DFT results

When H₂O₂ adsorbed on bare Ti-terminated TiN(111) (coverage 1.08 per nm², reacted: split into 2 × OH (on Ti), 1 O-O bond opened) is calculated with rev-vdW-DF2 (remark: may include a change of the slab's magnetic state), the shortest bond from adsorbate O to surface Ti is 2.12 Å. When EtOH adsorbed on fluorinated anatase TiO2(101), with 5.2 terminal F and 5.2 bridging F per nm² (associative (non-dissociative) adsorption at 0.86 nm⁻²) is calculated with r2SCAN+rVV10, the shortest bond from adsorbate O to surface Ti is 2.16 Å, the shortest hydrogen bond (O-H···F, from the adsorbate's H to the acceptor) is 1.77 Å, the largest change in C-O bond length on adsorption is 0.032 Å, the largest change in O-H bond length on adsorption is 0.016 Å and the largest change in C-H bond length on adsorption is -0.011 Å.